Computed values

[vdW-DF3-opt2] tetragonal BaAu2ZnIn (100) surface (I-4m2, no. 119), 4.5 Å film: WF = 3.38 eV
[r2SCAN+rVV10] tetragonal TiIr2In (110) surface (P4/mmm, no. 123), 6.3 Å film: theoretical bandgap = 0.00 eV
[r2SCAN+rVV10+SOC] orthorhombic CsCuSe (100) surface (Cmcm, no. 63), 10.9 Å film: conduction band minimum below the vacuum level = 1.16 eV
[v2-sregTM] YbPt2B (P6222), (11-20) surface, 6.2 Å film (remark: 4f levels left out): theoretical bandgap = 0.00 eV
[LDA] tetragonal VPt (101) surface (P4/mmm, no. 123), 11.0 Å film: electronic density of states near the Fermi level (within about 0.2 eV) = 0.971 states/eV per atom
[PBEsol] rhombohedral YRh4Ga2Al (R-3m, no. 166): lowest zone-center optical phonon frequency (negative if imaginary) = 115.6 1/cm
[PBEsol] trigonal Ga5AlP5As (P3m1, no. 156), neutral As(Ga) defect (site 3 of 5), 48-atom cell, from the pure elements: defect formation energy = 2.16 eV
[MS-B86bl] Ta2Mo3C2N3 (P3m1), Nb substituting for Mo (site 1 of 3), 1 in 12: electronic density of states near the Fermi level (within about 0.4 eV) = 0.199 states/eV per atom
[PBEsol] monoclinic hafnium(IV) oxide (100) surface (C2/m, no. 12), 5.2 Å film: conduction band minimum below the vacuum level = 3.09 eV [observed: HfO2 (phase not stated): electron affinity 2.5 eV]
[r2SCAN] Zr2Ni2Au (P4/mbm), (101) surface, 10.4 Å film: mean nearest-neighbour distance = 2.533 Å, separation of the film's two opposite outermost atomic planes = 9.656 Å, minimum interatomic distance = 2.398 Å
[HSE06] Mg3Ir2PtIn3 (P-62m), neutral Pt-on-Ir antisite, 27-atom cell: electronic density of states near the Fermi level (within about 0.4 eV) = 0.336 states/eV per atom
[PET-OMat-S (machine-learned potential)] tetragonal CaMgPt2Al (I-4m2, no. 119): lowest zone-center optical phonon frequency (negative if imaginary) = 90.71 1/cm
[r2SCAN] orthorhombic ordered CoAs0.25Sb0.75 (Pmm2, no. 25), P(As) defect, 1 in 4: cell length a = 3.756 Å, b lattice parameter = 5.135 Å, unit-cell edge length c = 6.505 Å, mean distance between the dopant and its 6 nearest neighbours = 2.312 Å, volumetric strain based on volume per atom = -0.633 %
[BEEF-vdW] orthorhombic TaVGa (Imma, no. 74): electronic density of states near the Fermi level (within about 0.4 eV) = 0.764 states/eV per atom
[PET-OMAD-S (machine-learned potential)] rhombohedral La2PtAl6Si4 (R-3m, no. 166), Sn(Si) defect (site 1 of 2), 1 in 16: substitutional energy = 0.44 eV
[HSE06] AgAuCu2In8 (I4/mmm): electronic density of states near the Fermi level (within about 0.4 eV) = 0.315 states/eV per atom, ω_max(Γ) of the simulation cell = 164.2 1/cm, mixing enthalpy with respect to P4/mmm AuCuIn4 and P4/mmm AgCuIn4 = 1.327 meV per atom
[PET-OMat-S (machine-learned potential)] hexagonal Zr3NbC2N2 (P-6m2, no. 187) (remark: without LO-TO splitting): highest phonon wavenumber at q = 0 (without LO–TO splitting) = 667 1/cm
[PBEsol] orthorhombic LaCo4Si (Cmmm, no. 65): electronic density of states near the Fermi level (within about 0.4 eV) = 1.445 states/eV per atom, spin polarisation of the electronic states near the Fermi level = -56.10 %, largest local spin magnetic moment μ_spin = 0.879 Bohr magnetons
[r2SCAN] SrMg2SnSi (I4mm): theoretical bandgap = 0.00 eV
[r2SCAN] orthorhombic LaFe2AlO6 (100) surface (Imm2, no. 44), 11.1 Å film: mean nearest-neighbour distance = 1.959 Å, separation of the film's two opposite outermost atomic planes = 10.34 Å, minimum interatomic distance = 1.841 Å
[HISS] Co5Pd (P-3m1), (10-10) surface, 6.6 Å film (remark: doubtful: the cells may be in different spin or electronic states, so their differences needn't come from the stated change): electronic density of states near the Fermi level (within about 0.2 eV) = 0.200 states/eV per atom, spin polarisation of the electronic states near the Fermi level = 26.55 %, largest local spin magnetic moment μ_spin = 2.385 Bohr magnetons
[SCAN+rVV10] triclinic In2Ga5P6As (P1, no. 1), neutral V(Ga) defect (site 1 of 5), 42-atom cell (remark: doubtful): theoretical widest DOS gap near the Fermi level EF = 1.204 eV
[WC] hexagonal SnGe5 (P63mc, no. 186), Bi(Ge) defect (site 4 of 5), 1 in 40 (remark: doubtful): total magnetization of the cell = 0.001 Bohr magnetons, largest local spin magnetic moment μ_spin = 0.000 Bohr magnetons
[PBEsol] Mg2Ru2Sn, thin (100)-oriented layer, about 10 Å thick (on the ordered crystal's own axes), with Zn for the outermost Mg: WF = 4.30 eV